{"compound": "monoclinic hafnium oxide", "space_group": "P2_1/c, monoclinic", "system": "Ta–La defect pair (Ta_{Hf}–La_{Hf}), charge -1, spin 1/2, about C1 symmetry, nucleus: Hf with 7 O at 2.06 to 2.26 Å, 3.41 Å from the atom with the most spin", "method": "HSE06 hybrid DFT", "remark": "hardly checked against measurements for such a metal; the isotropic part lacks core polarization", "principal ¹⁷⁷Hf hyperfine value (smallest in size) [MHz]": 7.67, "principal ¹⁷⁷Hf hyperfine value (middle in size) [MHz]": 7.80, "principal ¹⁷⁷Hf hyperfine value (largest in size) [MHz]": 8.60}